Computed values

At the DFT-r2SCAN level, Bi2O3 (P-42_1c) shows a D_calc of 8.91 g/cm^3, a decomposition energy ΔEd (compound minus competing phases) of 8 meV per atom and a cohesive energy of 3.89 eV/atom. As measured, it has a density of 9.17 g/cm³ (β, metastable phase). As measured, Bi2O3 (P21/c) has a cohesive energy of 3.61 eV per atom (heats of formation).

According to isotropic Eliashberg theory in r2SCAN, Hf3Tc3GaGe2 (P-62m) has an isotropic Eliashberg Tc of 1.6 K.

At the r2SCAN+rVV10 level, Cs2NaSbCl6 double perovskite (Fm-3m) shows a pressure coefficient of the mean refractive index of 21.85 10⁻³ per GPa, a max. stress optical coefficient (SOC) of 5.6 per TPa, a maximum M2 (longitudinal acoustic mode) of 11.1 10⁻¹⁵ s³/kg and a largest Brillouin scattering figure of merit n⁷p²/ρv of 210 10⁻⁹ m² s/kg.

According to r2SCAN+rVV10, Sn4P3 (R-3m) has a formation energy per atom of -0.05 eV/atom.